BLYP run on rhombohedral PtAgBi2O6 (R3), neutral vacancy on the oxygen sublattice (V_O) (3-fold site), periodic cell with 30 atoms (remark: doubtful: the average over energy may be far from the value at the Fermi level itself, and can even change the other way) finished: DOS near E_F (about ±0.4 eV) = 0.367 states/eV per atom
rSCAN run on SrCa2YSe4 (P2/m) finished: DOS near E_F (about ±0.4 eV) = 0.271 states/eV per atom
PBEsol run on monoclinic ordered Sc0.75Ga0.25N (C2/m), neutral vacancy on the nitrogen sublattice (V_N) (next to 1 Ga and 5 Sc), 32-atom cell, μ_i = μ_i(pure element) finished: energy of formation = 3.2 eV
LDA run on monoclinic LiSb3O8 (P2_1/c), chlorine substituting for oxygen (Cl_O) (site 3 of 4), 3.12% Cl doping finished: theoretical largest energy gap near the Fermi level = 0.952 eV, theoretical ε(lowest unoccupied) − ε(highest occupied) = 0.000 eV
PET-MAD-S 1.6 (machine-learned potential) run on Ge2Si5C (I-4) finished: G_VRH = 69.13 GPa, VRH-averaged elastic modulus E = 169.3 GPa, elastic constant C11 = 170.0 GPa, elastic constant C12 = 65.64 GPa, elastic constant C13 = 70.29 GPa, elastic constant C33 = 168.8 GPa
PET-OMAD-S (machine-learned potential) run on cubic TiW3(1 1 0) surface (Fm-3m), t_film = 6.7 Å finished: E_surf = 3.1 J/m²
r2SCAN+SOC run on orthorhombic Cd3ZnSe2Te2 (Pmm2), neutral antisite cadmium on the tellurium sublattice (Cd_Te) (next to 4 Cd), 32-atom cell, μ_i = μ_i(pure element) (remark: doubtful: it includes the strain energy of another functional's geometry) finished: energy of formation = 2.7 eV
LDA run on orthorhombic Y3MoC3 (Cmcm), neutral vacancy on the yttrium sublattice (V_Y) (site 1 of 2), 28-atom cell, μ_i = μ_i(pure element) (remark: doubtful: it includes the strain energy of another functional's geometry) finished: energy of formation = 5.1 eV
r2SCAN run on tetragonal Cs3OsO4 (I4/mmm), neutral vacancy on the oxygen sublattice (V_O), periodic cell with 32 atoms finished: DOS near E_F (about ±0.4 eV) = 0.218 states/eV per atom, spin polarization near the Fermi level = 86.75 %, total spin moment per cell = 6 μB, largest local magnetic moment (spin contribution) = 0.829 μB
PBEsol run on tetragonal TaNb2W3(1 1 0) surface (P4/mmm), t_film = 6.8 Å finished: E_surf = 3.1 J/m²
r2SCAN run on D88 pentatitanium trisilicide, iron substituting for silicon (Fe_Si), 1 of 12 replaced finished: DOS near E_F (about ±0.4 eV) = 0.729 states/eV per atom
MS-B86bl run on hexagonal TiPdAl(10-10) surface (P6_3/mmc), t_film = 3.8 Å finished: vacuum work function = 4.4 eV
HSE06 run on tetragonal MgLaZnIn2 (I-4m2) finished: DOS near E_F (about ±0.2 eV) = 0.234 states/eV per atom
PBEsol run on trigonal ordered CdS0.25Se0.75 (P3m1), neutral vacancy on the sulfur sublattice (V_S) (site 1 of 2), 48-atom cell, μ_i = μ_i(pure element) finished: energy of formation = 2.8 eV
PBEsol run on La2PtPd3Al4 (P-4m2), Ga substituting for Al (site 2 of 3), 1 in 16 finished: ΔE_sub = 0.1 eV
GW (G0W0@r2SCAN) run on rhombohedral MgCd3SeTe3 (R3m), neutral antisite selenium on the tellurium sublattice (Se_Te) (site 1 of 3), periodic cell with 32 atoms finished: theoretical largest energy gap near the Fermi level = 1.583 eV, theoretical ε(lowest unoccupied) − ε(highest occupied) = 1.583 eV
SCAN run on hexagonal AuCu3 (P6_3/mmc) finished: DOS near E_F (about ±0.4 eV) = 0.312 states/eV per atom
r2SCAN+SOC run on tetragonal Ca3YPt4 (I4/mmm), neutral antisite calcium on the yttrium sublattice (Ca_Y), 32-atom cell, μ_i = μ_i(pure element) (remark: doubtful: it includes the strain energy of another functional's geometry) finished: energy of formation = 1.0 eV
MACE-MPA-0 (machine-learned potential) run on tetragonal Ta2WMn(1 1 0) surface (P4/mmm), t_film = 6.6 Å finished: E_surf = 2.7 J/m²
LDA run on tetragonal BaIr4Si4 (I4/m) finished: DOS near E_F (about ±0.2 eV) = 0.310 states/eV per atom
PET-OMat-S (machine-learned potential) run on trigonal Hf2Mo2C3Si (P3m1) finished: bulk modulus = 222 GPa
MS-B86bl run on orthorhombic TaW3Mo8(0 0 1) surface (Immm), t_film = 14.2 Å (remark: doubtful: it includes the strain energy of another functional's geometry) finished: E_surf = 3.6 J/m²
r2SCAN run on hexagonal CaCuBi (P6_3mc), antimony substituting for bismuth (Sb_Bi), 1 of 8 replaced (remark: doubtful: it relaxed to a cell whose proportions differ from the given one's by over 8%) finished: DOS near E_F (about ±0.4 eV) = 0.151 states/eV per atom
PBEsol run on RuB2 (Pmmn), Mo substituting for Ru, 1 in 8 (remark: doubtful: the average over energy may be far from the value at the Fermi level itself, and can even change the other way) finished: DOS near E_F (about ±0.4 eV) = 0.202 states/eV per atom
HSE06 run on AuInBi (C2/m) finished: V/N = 26 Å^3/atom
WC run on orthorhombic zinc diphosphide(1 0 0) surface (Pna2_1), t_film = 18.4 Å finished: ionization potential = 5.0 eV
MVS run on orthorhombic Sc2ZrO(1 0 0) surface (Cmmm), t_film = 9.5 Å finished: DOS near E_F (about ±0.2 eV) = 0.848 states/eV per atom
LDA run on hexagonal Mg4IrPtSi2(11-20) surface (P-6m2), t_film = 6.3 Å finished: DOS near E_F (about ±0.2 eV) = 0.440 states/eV per atom
LDA run on SrZn2Al2, (100) slab, slab thickness of about 8 Å, indexed in the ordered cell, Al atoms nearest the surface replaced with In (remark: doubtful) finished: DOS near E_F (about ±0.2 eV) = 0.552 states/eV per atom
BEEF-vdW run on Mg4Y3Cu2, (001) slab, film thickness ~8 Å, plane indexed on the ordered lattice finished: DOS near E_F (about ±0.2 eV) = 0.821 states/eV per atom
SevenNet-0 (machine-learned potential) run on Ba2Ti5O9 (P4/mmm), neutral H interstitial, 32-atom cell, from the pure elements finished: energy of formation = 0.0 eV
r2SCAN run on Mn2CoAl2B2 (Cmmm), (100) surface, 4.3 Å film finished: E_surf = 2.7 J/m²